Simulation summary

rev-vdW-DF2 gives an ordered monolayer of the thiol C6H6S (R-SH → RS* + H*, R = phenyl, H* on a surface anion) on bare tetragonal SrTiO3(001), TiO2-ended (4.95 molecules per nm², 3 per cell) (remark: this kind of calculation missed its lab check; not every molecule is bonded to the surface; protons moved, so the layer isn't quite the equation's product) a monolayer thickness d between the uppermost atoms of the uncoated substrate and of the molecules, neglecting H of 5.7 Å.
rev-vdW-DF2 predicts that an ordered monolayer of the alkyne C14H26 (R-C≡CH → RCC* + ½ H2, R = dodecyl) on bare Ni(111) (4.81 molecules per nm², 1 per cell) (remark: this kind of calculation missed its lab check) has a monolayer thickness d between the uppermost atoms of the uncoated substrate and of the molecules, neglecting H of 14.4 Å.
rev-vdW-DF2 predicts that an ordered monolayer of the amine C10H6F17N (R-NH2 → RNH2*, R = 1H,1H,2H,2H-perfluorodecyl) on bare monoclinic ZrO2(001) (2.48 molecules per nm², 2 per cell) (remark: this kind of calculation missed its lab check; includes a rearrangement of the surface) has a monolayer thickness d between the uppermost atoms of the uncoated substrate and of the molecules, neglecting H of 10.3 Å.